hexagonal LiPSr [P63/mmc, #194] | DFT-PBEsol | volume 21.5 Å3/atom
cubic AlNb6W [Pm-3, #200], substitutional Ga impurity at the Al site (GaAl), 1 in 4 | DFT-PBEsol | electronic DOS in a window of about ±0.4 eV centered on the Fermi energy 0.818 states/eV per atom
tetragonal CdHg2Te5Zn2 [I-4m2, #119] | PET-OMAD-S (machine-learned potential) | softest optical mode frequency at q = 0 (negative if unstable) 16.90 cm⁻¹
monoclinic FeGe2NbSc [C2/m, #12] | DFT-r2SCAN | average distance between Ge and its 9 nearest neighbours 2.671 Å
hexagonal IrMg3Y3Zn2 [P-62m, #189] | PET-MAD-S 1.6 (machine-learned potential) | incompressibility 57 GPa
RuPt2Al4 [R-3m], Co substituting for Pt, 1 in 8 | DFT (LDA) | electronic DOS in a window of about ±0.4 eV centered on the Fermi energy 0.382 states/eV per atom
Nb4Ag3AuIn4 [Imm2] | DFT-r2SCAN | volume 18.8 Å3/atom
Al3Ga3As2Sb4 [C222] | DFT-HSE06 | electronic DOS in a window of about ±0.4 eV centered on the Fermi energy 0.308 states/eV per atom
trigonal O6Pd2Zr(11-20) [P-31m, #162], 10.2 Å film | DFT-HSE06 | calculated energy gap 1.84 eV
A15 V3Si [Pm-3n], Cr substituting for V, 16.7% Cr | DFT-r2SCAN | lattice constant a 4.641 Å | avg. dopant–NN distance (14 neighbors) 2.692 Å | lattice volume change on a per-atom basis -2.364 %
hexagonal Ge3IrLa2 [P6/mmm, #191], substitutional K impurity at the La site (KLa) (next to 12 Ge), 1 in 8 | r2SCAN+SOC | substitution energy 2.54 eV
W2VReS8 [Pmm2], neutral W vacancy (site 2 of 2), 24-atom cell | rVV10 | calculated ε(lowest unoccupied) − ε(highest occupied) 0.033 eV
monoclinic BMoNb [P21/m, #11] | vdW-DF-cx | electronic DOS in a window of about ±0.4 eV centered on the Fermi energy 0.395 states/eV per atom
monoclinic La2Ni(110) [C2/m, #12], 3.5 Å film | DFT-PBEsol | electron work function 2.59 eV
CaGaInPd2, (100) film, about 9 Å thick (on the ordered crystal's own axes) | rev-vdW-DF2 | electron work function 4.04 eV
NiS [P42/mmc] | DFT (LDA) | electronic DOS in a window of about ±0.4 eV centered on the Fermi energy 0.649 states/eV per atom
monoclinic PdSe4Sn [C2/m, #12], sheet, 4 layers | DFT (LDA) | ionisation energy 5.56 eV
triclinic ordered Sn0.3125Ge0.3125Si0.375 [P1, #1] | SCAN+rVV10 | calculated ε(lowest unoccupied) − ε(highest occupied) 0.000 eV
cubic HHoO [F-43m, #216] | DFT-PBEsol | G_VRH 77.33 GPa | VRH Young's modulus 181.0 GPa | elastic tensor component C44 74.62 GPa | largest local spin magnetic moment μ_spin 3.839 Bohr magnetons
monoclinic Co2Ge8NiPd [C2, #5] | BEEF-vdW | electronic DOS in a window of about ±0.4 eV centered on the Fermi energy 0.323 states/eV per atom
InGa2Al2N5 [I4mm], neutral In vacancy, 50-atom cell, from the pure elements | DFT (LDA) (remark: doubtful: it includes the strain energy of another functional's geometry) | defect formation energy 3.49 eV
monoclinic BiCa4O14Sb3 [C2/m, #12] | SevenNet-0 (machine-learned potential) | transverse elastic wave velocity in the polycrystal 3.669 km/s | elastic-constant Debye temperature TD 509.0 K
PdIn2 [Fm-3m], (111) surface, 14.7 Å film | DFT-PBEsol | electronic DOS in a window of about ±0.2 eV centered on the Fermi energy 0.388 states/eV per atom
tetragonal FrH2Na(100) [P4/nmm, #129], 13.5 Å film | HISS | ionisation energy 4.50 eV
rhombohedral C6Ca | optB86b-vdW | electronic DOS in a window of about ±0.4 eV centered on the Fermi energy 0.202 states/eV per atom
monoclinic Ag6Ga5Zn(010) [C2/m, #12], 4.4 Å film | DFT-r2SCAN | surface energy 0.88 J/m²
monoclinic AtBrMg [C2/m, #12] | r2SCAN+D3(BJ) | enthalpy of formation -1.55 eV per atom
PdSe2Zr6, (10-10) film, about 13 Å thick (on the ordered crystal's own axes) | DFT-r2SCAN | electron work function 3.62 eV
TiNiSi-type LaPdSn(001), 4.0 Å film | DFT-HSE06 | electronic DOS in a window of about ±0.2 eV centered on the Fermi energy 0.612 states/eV per atom
monoclinic GeP2Zr4 [P21/m, #11], neutral interstitial H (H_i), 28-atom cell | DFT-r2SCAN | maximum change in position of a host atom 0.286 Å
tetragonal GeHf2 [I4/mcm, #140], substitutional Ti impurity at the Hf site (TiHf), 1 in 16 | vdW-DF2 | electronic DOS in a window of about ±0.4 eV centered on the Fermi energy 0.470 states/eV per atom
monoclinic ordered Nb5Mo0.5W0.5 [C2/m, #12] | PET-MAD-S 1.6 (machine-learned potential) | volume 17.8 Å3/atom